DFT results

[PBE0@PBE] Al₂InP₃ in P3m1, No. 156, (112̄0) face, 6.0-Å-thick slab: CBM depth below vacuum = 4.35 eV
[HSE03] hexagonal-diamond Ge, (0001) face, 13.2 Å layer with hydrogen surface passivation: CBM depth below vacuum = 3.80 eV
[PBEsol] Al2O3 in R3m, (11-20) surface, 9.0 Å film: CBM depth below vacuum = 3.37 eV [measured: Al2O3 (phase not stated): electron affinity = 1.92 eV]
[PBEsol] GaN, (110) film, about 11 Å thick: CBM depth below vacuum = 4.26 eV
[LDA] Br₂GeI₂Pb in P2/m, No. 10, freestanding sheet, 3L: CBM depth below vacuum = 4.42 eV
[LDA] GaAlN2 in Pmn21, (100) surface, 7.9 Å film: CBM depth below vacuum = 3.93 eV
[PBEsol] SnGe3 in P3m1, (11-20) surface, 8.3 Å film, hydrogen-capped: CBM depth below vacuum = 3.53 eV
[PBE] HfSSe in P3m1, sheet, 5 layers: CBM depth below vacuum = 5.10 eV